Computed values

We ran rev-vdW-DF2 on interstitial F at the coincidence interface of C54 TiSi2(001) with two sheets of graphene (one solute atom per 0.59 nm², matched at 1:4 surface cells, rotated by 0.1°, graphene strained by -2.8% and -3.4%, with a the shortest axis and c the longest) (remark: not checked against measurements; an idealized interface, with no sites tried inside the graphene) and found that its segregation energy from an interstitial site in bulk TiSi2 (negative if bound) (most stable site) is -3.37 eV.
When the reaction CH3S* + H2 → MeSH + H* at a full inhibitor layer of methanethiol (bound by MeSH → CH3S* + ½ H2; 7.8 per nm²) on Mo (110), bare (1.54 nm² periodic slab, gas held at 10 Pa) is calculated with transition-state theory on optB88-vdW//r2SCAN+rVV10 (remark: r2SCAN+rVV10 missed its lab check on layers' densities and losses; the loss may only thin the layer), the log10 of the net rate per site in s⁻¹, ignoring competing reactions (150 °C) is -10.4, the log10 of the net rate per site in s⁻¹, ignoring competing reactions (250 °C) is -8.0, the log10 of the net rate per site in s⁻¹, ignoring competing reactions (350 °C) is -6.4 and the log10 of the net rate per site in s⁻¹, ignoring competing reactions (450 °C) is -5.2.
When Mn on Mo's site beside a vacancy of Se in free-standing monolayer 2H-MoSe2 is calculated with r2SCAN+rVV10 (remark: such values missed their lab check), the transition level above valence band (-1/-2) is 2.12 eV, the transition level below conduction band (-1/-2) is -0.54 eV and the transition level relative to the vacuum level (-1/-2) is -3.46 eV.
When an ordered monolayer of the thiol C12H23F3S (R-SH → RS* + H*, R = 12,12,12-trifluorododecyl, H* on a surface anion) on bare monoclinic HfO2(-111) is calculated with r2SCAN+rVV10 on rev-vdW-DF2 geometries (remark: this kind of calculation missed its lab check; at one density or more, protons moved, so the layer isn't quite the equation's product), the packing density with the lowest energy per molecule (out of 2.29 and 4.58) is 2.29 molecules/nm².
We ran GGA-PBEsol on the band of the rock of GeH3 bonded to Si (mixed with the motion of the slab's own bonds; 2 modes per cell) at the reacting site after the step GeH4(g) → GeH3* + H* (at two neighbouring top atoms (bare Si and bare Si)) on otherwise H-saturated Si(111) surface (computational cell 1.2 nm² in area) (remark: not checked against measurements; the product may have lower forms; less sure, as it couples to atoms that were held) and found that its infrared intensity (per cell, field normal to the surface) is 0.0 km/mol.
We ran GGA-PBEsol on adsorbed atomic F on the (100) surface of Cu in Fm-3m (unreconstructed, with the step along [011], on the vicinal (9 -1 1) surface with terraces 11.4 Å wide, one F per 7.6 Å of step, with F in the terrace's middle, bonded to 4 Cu of the terrace) (remark: converged only to about 0.04 eV) and found that its change in the work function from the clean surface's is 0.16 eV.
When H interstitial in 5:1:6 (In:Ga:Zn) amorphous In-Ga-Zn oxide (charge: -1, geometry: hydroxyl, O–Zn: 2.03 Å, O–In: 2.16 Å, H to next O: 1.52 Å) is calculated with r2SCAN meta-GGA (remark: a learned potential made the glass; this method's wavenumbers just missed their lab check), the harmonic O-H stretch wavenumber is 2660 cm-1, the O-H bond length is 1.018 Å and the Bader charge of H is 0.62 e.
We ran optB88-vdW//rev-vdW-DF2 on Ir(CH2CHCH2)2 on CH3C-precovered Ir(111) (3.7 CH3C/nm²) (slab area 1.61 × 10⁻¹⁴ cm² per cell) (remark: the same calculation in rev-vdW-DF2 missed its lab check on clean surfaces; the clean surface's cell may differ in width) and found that its change in adsorption energy from the clean surface (positive if weaker) is 0.65 eV.
We ran ωB97M-V//ωB97X-D3(BJ) on ion-pair production in the gas phase (e + GaHCl → GaH⁺ + Cl⁻ + e) (remark: not checked against measurements) and found that its thermochemical threshold energy at 0 K is 7.74 eV.
We ran RPBE//r2SCAN+rVV10 on the reaction Cu* + TMEDA(g) → Cu(TMEDA)* (TMEDA = tetramethylethylenediamine) at a top Cu atom (originally bonded to 4 Cl) on CuCl2(001) (1.67 nm² cell) (remark: not checked against measurements; a lower magnetic state may exist; a state may be metastable; its electronic state is in doubt) and found that its reaction energy of the ligand's uptake is 0.34 eV.
We ran ωB97M-V//ωB97X-D3(BJ) on the fragmentation of gaseous ReCl3⁺ to ReCl2⁺ and a neutral Cl atom (remark: not checked against measurements) and found that its dissociation energy at 0 K is 3.87 eV.
We ran r2SCAN+rVV10//rev-vdW-DF2 on surface-bound SiH3Cl on silicon-terminated C54-TiSi2(111) (remark: the same calculation in rev-vdW-DF2 missed its lab check; a pose with a barely broken bond is lower; some starts fell apart, so it may be short-lived) and found that its adsorption energy (negative if bound) is -0.28 eV and its formation energy (against SiH4(g), HCl(g) and H2(g)) is -1.07 eV.
We ran ωB97X-D3(BJ) on gaseous ZnMe(hfac) (name: (hexafluoroacetylacetonato)(methyl)zinc) and found that its Zn-C distance (center to ligand) is 1.941 Å, its Zn-O distance (center to ligand) is 1.984 Å, its C-Zn-O angle is 135 degrees and its O-Zn-O angle is 90 degrees.
We ran PBE0-D3(BJ) on gaseous BaF2 and found that its dipole moment is 6.60 D, its HOMO energy is -8.32 eV, its calculated HOMO-LUMO gap is 7.00 eV, its zero-point energy is 5.8 kJ/mol, its standard entropy at 298 K is 293 J/(mol K) and its harmonic wavenumber of the strongest infrared band is 428 cm-1.
When polar orthorhombic (Pca21) Hf0.5Zr0.5O2 with Gd on 6.25% of the cation sites and compensating vacancies on 1.56% of the O sites (clamped to the polar phase's (111) plane at -3% biaxial strain, in its own lowest orientation, one quasi-random Hf15Zr15Gd2O63 cell) is calculated with DFT-LDA (remark: not checked against measurements), the energy relative to the polar Pca21 film is -1.0 meV per formula unit.
We ran LAK on r2SCAN geometries on a Zn atom (bonded to 4 O; to 5 O without the defect; 2.47 Å from the defect) at interstitial H (charge -1; as a hydroxyl; nearest metals Zn at 2.5 Å, In at 2.5 Å, In at 2.7 Å, Zn at 2.7 Å and Zn at 2.8 Å) in a-InGaZnO4 model prepared by cooling at 270 K/ps (remark: such values missed their lab check; a learned potential made the glass; the structure isn't a minimum in HSE06; it may ionize in a larger cell; metals trap two of the electrons, and in HSE06 such forms are almost never as stable as charge +1; includes a lasting rearrangement of the glass) and found that its quadrupole coupling C_Q of ⁶⁷Zn is -17.4 MHz.
We ran LAK on r2SCAN geometries on a Ga atom (bonded to 4 O; 3.21 Å from the defect) at interstitial H (charge -1; as H on metal; nearest metals Zn at 1.8 Å, In at 1.9 Å, Ga at 2.7 Å, In at 3.2 Å and Ga at 3.2 Å) in amorphous In-Ga-Zn oxide (In:Ga:Zn = 1:3:2) (remark: such values missed their lab check; a learned potential made the glass; usually not the lowest form at this charge) and found that its quadrupole coupling C_Q of ⁷¹Ga is -16.2 MHz.
We ran BEEF-vdW on rescaled rev-vdW-DF2 geometries on outward diffusion of N at the Ni/Si-terminated NiSi(111) surface (axes b < a < c, 1.3 N atoms/nm², from its most stable site 2.15 to 4.3 Å deep to that up to 2.15 Å deep) (remark: not checked against measurements; a whole plane shifted sideways, so it may depend on the slab's size) and found that its overall barrier (without zero-point energy) is 0.85 eV.
When (cyclopentadienyl)tris(dimethylamido)hafnium adsorbed on a full inhibitor layer of C6H6 (bound by C6H6 → C6H6*; 2.5 per nm²) on Ru (0001), bare (1.57 nm² periodic slab, gas held at 10 Pa) is calculated with transition-state theory on optB88-vdW//r2SCAN+rVV10 (remark: not checked against measurements; with estimated vibrations), the log10 of the equilibrium fractional coverage by the intact molecule, ignoring reactions (250 °C) is -7.0.
We ran HSE06 on r2SCAN geometries on an O atom (bonded to 2 In and 2 Zn; 3.57 Å from the defect) at interstitial H (charge -1; as H on metal; nearest metals In at 1.9 Å, Ga at 2.0 Å, Ga at 2.1 Å, Ga at 2.8 Å and Zn at 3.4 Å) in amorphous InGaZnO_x (In/Ga/Zn molar ratio 4/2/3) (remark: such values missed their lab check; a learned potential made the glass; usually not the lowest form at this charge) and found that its quadrupole coupling C_Q of ¹⁷O is 3.22 MHz.
When one triplet O2 molecule in a-SiBCN (8 at.% H, Si28B24N54C8H10 supercell) (bottleneck ring of one model cell (7 Si, 4 B, 11 N), center-to-nearest-atom distance 1.86 Å in the undisturbed glass, minimum contact distance 2.14 Å (O···H)) is calculated with r2SCAN+rVV10 (remark: not checked against measurements; the glass is a bond-switching model; the search can miss sites where the gas takes an electron or reacts; for the intact gas, which may also react with the glass; counted from a lower form of the glass), the barrier to diffusion (highest point of the easiest path through the glass, relative to the lowest site) is 1.09 eV.
We ran DD-r2SCAN on Au incorporated on the In sublattice (Au_In) in c-indium(III) oxide (energetically preferred configuration in each charge state) (remark: its two charges lie on unlike sites or axes; not checked against measurements) and found that its transition level above valence band (+2/0) is 1.77 eV, its pressure coefficient of the transition level's height above the valence band (+2/0) is 15 meV/GPa and its pressure coefficient of the transition level's depth below the conduction band (+2/0) is 21 meV/GPa.
We ran ωB97M-V/SMD//B3LYP-D4 on the second intermediate in the aqueous cleavage of the Si-O bond of SiF3-OB(OH)3⁻ (a cluster model of borosilicate glass) by acid hydrolysis with H3O⁺ (3 further explicit waters, etchant at 1 mol/L, associative path; at this point: adduct) and found that its Si-O Wiberg bond order (bond to the leaving group) is 0.70, its intrinsic atomic orbital charge on the central Si is 2.00 e and its intrinsic atomic orbital charge on the leaving O is -0.89 e.
When the Ar–Co pair (neutral atoms, isolated) (energetically most favorable electronic state identified) is calculated with scalar-relativistic r2SCAN, the highest occupied orbital energy (1.8 Å apart) is -4.04 eV, the highest occupied orbital energy (2 Å apart) is -4.04 eV, the highest occupied orbital energy (2.2 Å apart) is -4.11 eV, the highest occupied orbital energy (2.4 Å apart) is -4.01 eV, the highest occupied orbital energy (2.6 Å apart) is -3.98 eV and the highest occupied orbital energy (2.8 Å apart) is -4.01 eV.
We ran r2SCAN+rVV10 with PBEsol's Born charges and ε∞ on a rutile TiO2 supercell (8 formula units) containing 1 oxygen vacancy and 2 Lu substituting for Ti (most stable configuration found, fully relaxed cell, orthorhombic Imm2, parent rutile axes with a ≤ b, monodomain, constant strain, T = 0 K) (remark: this method missed its lab check; undoped rutile TiO2 comes out much too soft) and found that its mean static permittivity is 33.5, its static permittivity along a is 31.0, its static permittivity along b is 31.0 and its static permittivity along c is 38.4.
When the reaction O-H* + Ru(EtCp)(NC4H4) → O-Ru(NC4H4)* + EtCpH (Ru(EtCp)(NC4H4) = (ethylcyclopentadienyl)(pyrrolyl)ruthenium) on methylated amorphous SiO2 with 2.8 Si-CH3/nm² and 1.4 OH/nm² (model of SiOCH) (1.45 nm² of surface per supercell) is calculated with HSE06-D3(BJ)//r2SCAN+rVV10 (remark: r2SCAN+rVV10 missed its lab check on barriers; a lower path may exist; one patch of a glass that a learned potential made; the slab may have a lower form), the activation barrier (from the adsorbed state) is 2.62 eV and the transition-state energy (relative to the separated reactants) is 1.43 eV.
When interstitial Sn in amorphous Ta4N5 (largest-void insertion with ionic relaxation, mean of the per-site values) is calculated with r2SCAN meta-GGA (remark: a learned potential made the glass), the Bader charge of Sn (at the easiest hop's saddle) is 0.63 e, the Bader volume of Sn (at the easiest hop's saddle) is 19.9 Å³, the magnetic moment of Sn (at the easiest hop's saddle) is 0.0 μB and the distance from Sn to its nearest atom (at the easiest hop's saddle) is 2.17 Å.
When rhombohedral aluminum oxide in R-3c (corundum-type, isotropic in-plane tensile strain in (0001), zero stress normal to the plane) is calculated with r2SCAN meta-GGA (remark: on a k-mesh that may miss the band edges), the calculated band gap (at 10% biaxial strain) is 4.18 eV, the calculated band gap (at 12% biaxial strain) is 3.66 eV and the calculated band gap (at 14% biaxial strain) is 3.18 eV.
We ran ωB97M-V with measured sublimation enthalpies on the reaction Rh(hfac)(CO)2(g) + 5/4 N2H4(g) → Rh(s) + CF3CHO(g) + 2 HCN(g) + 3 CO(g) + 1/4 N2(g) + 3 HF(g) (hfac: hexafluoroacetylacetonate) (remark: this method missed its lab check) and found that its reaction enthalpy at 298 K is 1.08 eV.
When polar orthorhombic Hf0.5Zr0.5O2 with Ge substituting for 6.25% of the cations ((001)-oriented film at +1% epitaxial strain, biaxial, one Hf15Zr15Ge2O64 special quasirandom structure, uniform switching through the t-phase) is calculated with r2SCAN meta-GGA (remark: not checked against measurements; the tetragonal structure is distorted), the energy of the reversed state relative to the start, with the dopants left in place is 8.6 meV per formula unit and the spontaneous polarization (half the charge switched along c) is 37.3 μC/cm².
We ran r2SCAN + Boltzmann transport on hexagonal ruthenium boride (Ru2B3) in P6_3/mmc (remark: this method missed its lab check) and found that its phonon-limited resistivity at 295 K (along a) is 4.23 μΩ cm, its phonon-limited resistivity at 295 K (along c) is 8.29 μΩ cm and its phonon-limited resistivity at 295 K (averaged over directions) is 5.05 μΩ cm.
We ran scalar-relativistic Hartree-Fock on the V–Tc pair (neutral atoms, isolated) (state: lowest found, energy reference: free atoms) (remark: not checked against measurements) and found that its interaction energy (0.6 Å apart) is 941.5 eV, its interaction energy (0.7 Å apart) is 531.0 eV, its interaction energy (0.8 Å apart) is 296.9 eV, its interaction energy (0.9 Å apart) is 171.0 eV, its interaction energy (1 Å apart) is 101.4 eV and its interaction energy (1.1 Å apart) is 61.06 eV.